ordered Mg0.8Zn0.2S0.6Se0.4 [Cm] / r²SCAN+D4 / theoretical energy gap: 3.25 eV
TiMoAlN [P-6m2] / HSE06 / theoretical energy gap: 0.00 eV
CeLiGe [P63/mmc] / HISS / theoretical energy gap: 0.00 eV
SrScAgSe3 [Cmcm] / evGW@r²SCAN / theoretical energy gap: 2.67 eV
ZnWO4 [I41/a] / DSH / theoretical energy gap: 4.91 eV
NaPH2 [Imm2] / PBEsol / theoretical energy gap: 1.67 eV
cinnabar (HgS) / r²SCAN+D3(BJ) (remark: doubtful: two programs disagree under rev-vdW-DF2) / theoretical energy gap: 1.68 eV; vs measured: band gap = 2.1 eV (red HgS)
BeCd4S2Te3 [R3m] / LDA+U / theoretical energy gap: 0.00 eV
ZnLaPt2Al2 [P-3m1], on the lattice of MgLaPt2Al2 / HSE06 / theoretical energy gap: 0.00 eV
KLiS [P4/nmm] / PBEsol / theoretical energy gap: 3.17 eV
SnSi5 [P3m1] / PBEsol / theoretical energy gap: 0.00 eV
Ga3GeCN3 [Pm] / DD-r²SCANH / theoretical energy gap: 3.63 eV
La2PtMgN [P4/mmm] / optB86b-vdW / theoretical energy gap: 0.00 eV
ScGeTe3 [P-31m], on the lattice of ScSiTe3 / HSE06+D3(BJ) / theoretical energy gap: 0.64 eV
hexagonal GeSb4Te7 [P-3m1], +2.4% uniaxial strain along [1-100] / r²SCAN+rVV10 / theoretical energy gap: 0.19 eV; vs measured: GeSb4Te7 (amorphous): optical gap = 0.5 eV (film, optical transmission)
RuNiGe [P4/nmm] / HSE06 / theoretical energy gap: 0.00 eV
ordered MgSi0.5Ge0.5As2 [I-4] / B1WC / theoretical energy gap: 1.93 eV
LiAlS2 [P-4m2] / r2SCAN / theoretical energy gap: 3.73 eV
ordered Mg0.25Cd0.75Se0.25Te0.75 [Amm2] / HSE06 / theoretical energy gap: 1.55 eV
MgZnAsI [R-3m] / HSE06+D3 / theoretical energy gap: 1.61 eV
WCu2Ni [Pmmm] / PBEsol / theoretical energy gap: 0.00 eV
CoGaSn [F-43m] / PBEsol / theoretical energy gap: 0.00 eV
NbPt2 [Immm], +1% uniaxial strain along [010] / HISS / theoretical energy gap: 0.00 eV
V3Zn6Al2Ga [C2/m] / LDA / theoretical energy gap: 0.00 eV